Simulation summary

r²SCAN+rVV10 gives the reaction N-H* + N-ZnEt* → (N)2Zn* + C2H6 (later ligand exchange; following N-H* + ZnEt2 → N-ZnEt* + C2H6; the grafted Zn is bonded to one N and one NH2 of the surface) on β-Si3N4(0001) with 6.0 NH2 and 6.0 NH per nm² (1.50 nm² cell) (remark: may be largely strain) a highest occupied level of the slab (after the step, with any gaseous product gone, relative to vacuum) of -4.13 eV, a lowest unoccupied level of the slab (after the step, with any gaseous product gone, relative to vacuum) of -1.11 eV and a change in the cell's outward dipole (after the step, with any gaseous product gone, from the surface before the step) of 0.27 e Å.